First-principles data

crystal; space group; theory; result
Ni3Mn2La; P6/mmm, no. 191; r2SCAN; "Ni 3d orbital occupancy per atom 8.8; occupied Ni 3d band centre relative to EF -2.05 eV"
C8H4F4N2O4; C2/c, no. 15; r2SCAN+rVV10; "N 2p orbital occupancy per atom 1.9; VBM-referenced center of mass of the occupied N 2p partial DOS -8.00 eV; F 2p orbital occupancy per atom 5.2; VBM-referenced center of mass of the occupied F 2p partial DOS -6.04 eV"
GaPtV; P21/m, no. 11; r2SCAN; "Ga 4p orbital occupancy per atom 2.3; occupied Ga 4p band centre relative to EF -3.93 eV"
BaLa2Co3O9; P-3; r2SCAN+U; "Co 3d orbital occupancy per atom 7.0; occupied Co 3d band centre relative to EF -3.56 eV; O 2p orbital occupancy per atom 5.0; occupied O 2p band centre relative to EF -2.64 eV"
Al3Cu2IrY3; P-62m, no. 189; r2SCAN; "Al 3p orbital occupancy per atom 2.4; occupied Al 3p band centre relative to EF -2.72 eV"
NbP4O12; C2/c, no. 15; r2SCAN; "Nb 4d orbital occupancy per atom 2.7; VBM-referenced center of mass of the occupied Nb 4d partial DOS -5.26 eV; P 3p orbital occupancy per atom 0.9; VBM-referenced center of mass of the occupied P 3p partial DOS -8.01 eV; O 2p orbital occupancy per atom 4.7; VBM-referenced center of mass of the occupied O 2p partial DOS -5.87 eV"
Cu3ZnCr8Se16; R3m; r2SCAN; "Se 4p orbital occupancy per atom 4.6; occupied Se 4p band centre relative to EF -3.03 eV"
Cs2RbCrH6; Fm-3m; r2SCAN; "H 1s orbital occupancy per atom 1.4; VBM-referenced center of mass of the occupied H 1s partial DOS -1.51 eV"
NpK2Rb3S6; C2/m, no. 12; r2SCAN+rVV10; "Rb 4p orbital occupancy per atom 6.0; VBM-referenced center of mass of the occupied Rb 4p partial DOS -10.30 eV; K 3p orbital occupancy per atom 6.0; VBM-referenced center of mass of the occupied K 3p partial DOS -12.61 eV; Np 6d orbital occupancy per atom 3.0; Np 5f orbital occupancy per atom 3.9"
GaFe2La2; Immm, no. 71; r2SCAN; "La 5d orbital occupancy per atom 2.4; occupied La 5d band centre relative to EF -1.77 eV; La 4f orbital occupancy per atom 0.2; occupied La 4f band centre relative to EF -1.21 eV; Fe 3d orbital occupancy per atom 6.6; occupied Fe 3d band centre relative to EF -2.53 eV"
Pt5SrSi2; Immm, no. 71; r2SCAN; "Pt 5d orbital occupancy per atom 9.1; occupied Pt 5d band centre relative to EF -3.89 eV; Si 3p orbital occupancy per atom 2.9; occupied Si 3p band centre relative to EF -5.03 eV"
CsLiRhF6; P312; r2SCAN; "Cs 5p orbital occupancy per atom 6.0; VBM-referenced center of mass of the occupied Cs 5p partial DOS -5.99 eV; Rh 4d orbital occupancy per atom 6.6; VBM-referenced center of mass of the occupied Rh 4d partial DOS -3.26 eV; F 2p orbital occupancy per atom 5.6; VBM-referenced center of mass of the occupied F 2p partial DOS -3.61 eV"
Sn3InMg4; Pmmm, no. 47; r2SCAN; "Sn 5p orbital occupancy per atom 3.3; occupied Sn 5p band centre relative to EF -3.03 eV"
Sn2Zn2Au4Ca3; P-3m1, no. 164; r2SCAN; "Sn 5p orbital occupancy per atom 3.0; occupied Sn 5p band centre relative to EF -2.98 eV"
K2InPuCl6; P21/c; r2SCAN+U; "Pu 5f orbital occupancy per atom 5.2; VBM-referenced center of mass of the occupied Pu 5f partial DOS -0.56 eV; Cl 3p orbital occupancy per atom 5.5; VBM-referenced center of mass of the occupied Cl 3p partial DOS -2.75 eV"
Au3Pd3Zr2; R32, no. 155; r2SCAN; "Zr 4d orbital occupancy per atom 3.0; occupied Zr 4d band centre relative to EF -2.62 eV; Pd 4d orbital occupancy per atom 9.3; occupied Pd 4d band centre relative to EF -2.82 eV; Au 5d orbital occupancy per atom 9.6; occupied Au 5d band centre relative to EF -4.87 eV"